MnCsAs in P4/nmm, No. 129 by r2SCAN+rVV10 -> electron band mass 0.61 m0
MoTa₂Sr₃O₉ in P3̄m1, No. 164 by r2SCAN+U -> logarithmic volume derivative of the magnetic moment 0.70, bulk modulus of elasticity 182 GPa
ordered PbZr₀.₈Ti₀.₂O₃ in P1, No. 1 by HSE06 hybrid DFT -> calculated SOC-corrected band gap 3.69 eV
MnLi₃AsO₆ in C2, No. 5 by r2SCAN+U -> manganese 3d occupation number per atom 4.8, Mn 3d-band center vs. VBM (occupied states) -3.36 eV, arsenic 4s occupation number per atom 0.7, As 4s-band center vs. VBM (occupied states) -8.70 eV, arsenic 4p occupation number per atom 1.1, As 4p-band center vs. VBM (occupied states) -5.05 eV
Pt₂ZrSc₃ in Pmc2₁, No. 26 by r2SCAN meta-GGA -> ħω_p 2.36 eV, RMS Fermi velocity 2.26 ×10⁵ m/s, figure of merit ρ0λ 22.2 ×10⁻¹⁶ Ω m², minimum plasma frequency 2.10 eV, maximum plasma frequency 2.54 eV, product of resistivity and electron mean free path along the most favourable axis 19.1 ×10⁻¹⁶ Ω m²
HfRh4 in I4/m by r2SCAN meta-GGA -> elastic stiffness constant C11 365 GPa, elastic stiffness constant C12 160 GPa, elastic stiffness constant C13 192 GPa, elastic stiffness constant C33 332 GPa, elastic stiffness constant C44 145 GPa, elastic stiffness constant C66 114 GPa
AgPt₂Pd in P4/mmm, No. 123 by r2SCAN meta-GGA -> CIELAB lightness L* 87, a* coordinate in CIELAB color space 1, CIE 1976 b* coordinate 3, chroma (C*ab) 3
Au₃Pt₃Mg₂ in Pmmm, No. 47 by r2SCAN meta-GGA -> resistivity × MFP, worst axis 17.1 ×10⁻¹⁶ Ω m²
Rh₄Sr₃Ge₄ in Immm, No. 71 by r2SCAN meta-GGA -> CIELAB lightness L* 79, a* coordinate in CIELAB color space -2, CIE 1976 b* coordinate 6, chroma (C*ab) 6
MgZnS2 in Pmn21 by r2SCAN meta-GGA -> electron effective mass mn* (density of states) 0.25 m0, CB effective density of states at room temperature 3.1e+18 per cm³, energy difference between the first and second conduction bands 0.48 eV, hole effective mass 1.3 m0, density-of-states mass md* for holes 1.9 m0, effective density of states at the valence band edge at room temperature 6.5e+19 per cm³
Li₂CrVP₄O₁₄ in P1, No. 1 by r2SCAN+U -> mean atoms-in-molecules (AIM) basin volume for Li 3.5 Å³, mean atoms-in-molecules (AIM) basin volume for Cr 7.7 Å³, mean atoms-in-molecules (AIM) basin volume for V 8.0 Å³, mean atoms-in-molecules (AIM) basin volume for P 2.8 Å³, mean atoms-in-molecules (AIM) basin volume for O 15.7 Å³
RbCu₂(SO₄)₂(OH)·H₂O in Cm, No. 8 by r2SCAN meta-GGA -> electron effective mass mn* (density of states) 24 m0, CB effective density of states at room temperature 2.9e+21 per cm³, energy of the next same-spin conduction band above the lowest conduction band 3.35 eV, hole effective mass 8.1 m0, density-of-states mass md* for holes 7.5 m0, effective density of states at the valence band edge at room temperature 5.2e+20 per cm³
SnPaLiS₄ in Imma, No. 74, 119Sn Mössbauer spectrum by r2SCAN+rVV10 -> δ(Sn) relative to CaSnO₃ or SnO₂ 3.89 mm/s, quadrupolar splitting for Sn -0.17 mm/s, tin electric field gradient (Vzz) 2.00 ×10²¹ V/m², Sn-site field-gradient asymmetry parameter 0.11
barium hafnium sulfide in R3̄c, No. 167 by r2SCAN meta-GGA -> absolute value of eQV_zz/h at the hafnium nucleus 195 MHz, maximum hafnium nuclear quadrupole resonance (NQR) frequency 41.8 MHz, sulfur electric field gradient (Vzz) 2.21 ×10²¹ V/m², S-site field-gradient asymmetry parameter 0.64, absolute value of eQV_zz/h at the sulfur nucleus 3.71 MHz, maximum sulfur nuclear quadrupole resonance (NQR) frequency 1.98 MHz
SnPd₆Y₂ in P3̄m1, No. 164 by r2SCAN meta-GGA -> bulk modulus 127 GPa
AuW₄Ta₅ in P4/mmm, No. 123 by r2SCAN meta-GGA -> reflectivity for light of wavelength 450 nm 48 %, reflectivity for light of wavelength 550 nm 53 %, reflectivity for light of wavelength 633 nm 58 %, reflectivity for light of wavelength 650 nm 59 %
Cs3Ce2PuSe6 in C2/m by r2SCAN+rVV10 -> electron effective mass mn* (density of states) 12 m0, CB effective density of states at room temperature 1e+21 per cm³, energy of the next same-spin conduction band above the lowest conduction band 0.06 eV, opposite-spin CB edge relative to the overall CB minimum 0.60 eV, density-of-states mass md* for holes 15 m0, effective density of states at the valence band edge at room temperature 1.5e+21 per cm³
Ru₄V₃Si in R3̄m, No. 166 by r2SCAN meta-GGA -> saturation magnetisation μ_0M_s 0.19 T, spin polarization P at the Fermi energy 56 %
Ga₂Mg₃S₆ in R3, No. 146 by r2SCAN + SOC -> SOC-induced valence-band spin splitting 4 meV, conduction-electron spin splitting 0.00 meV
FrMn5Se8 in C2/m by r2SCAN meta-GGA -> average volume per atom 23.4 Å³ per atom
Al₂Tl₂Sb₂O₇ in P3̄m1, No. 164 by r2SCAN meta-GGA -> antimony electric field gradient (Vzz) -34.0 ×10²¹ V/m², Sb-site field-gradient asymmetry parameter 0.00, absolute value of eQV_zz/h at the antimony nucleus 447 MHz, maximum antimony nuclear quadrupole resonance (NQR) frequency 134 MHz
AlZn₂Ca₈ in Immm, No. 71 by r2SCAN meta-GGA -> average Bader charge of Ca 1.12 e, average Bader charge of Zn -2.95 e, average Bader charge of Al -3.03 e
In3Ga12Sn in P4/mmm by r2SCAN meta-GGA -> reflectivity for light of wavelength 450 nm 90 %, reflectivity for light of wavelength 550 nm 89 %, reflectivity for light of wavelength 633 nm 88 %, reflectivity for light of wavelength 650 nm 88 %
Al₂MgTeSe₃ in P1, No. 1 by r2SCAN+rVV10 -> formation enthalpy -1.02 eV per atom